formula; symmetry; theory; offset of the lowest direct gap above the band gap calculated with DD-RSH-CAM [eV]
In2 O4 Sr1; Pnma, orthorhombic; DD-RSH-CAM with spin-orbit coupling; 0.07
Mg1 N2 Zr1; I4_1/amd, tetragonal; DD-RSH-CAM with spin-orbit coupling; 0.00